Computed values

r²SCAN+rVV10 predicts that Sb(0001)/ML WS2 has an unrelaxed separation energy per unit area of 0.254 J/m^2, an out-of-plane spacing between the 2D layer and the electrode of 3.45 Å, a work function Φ of the contact of 4.21 eV and a change in E_vac after adding the 2D layer of -0.00230 eV. r²SCAN+rVV10 gives Zn(0001)/ML GaTe an unrelaxed separation energy per unit area of 0.332 J/m^2, an out-of-plane spacing between the 2D layer and the electrode of 3.44 Å, a work function Φ of the contact of 4.40 eV and a change in E_vac after adding the 2D layer of -0.203 eV.